First-principles data

With r2SCAN+U, we obtain for TiTaO3 [#2] a ΔEf of -2.88 eV/atom.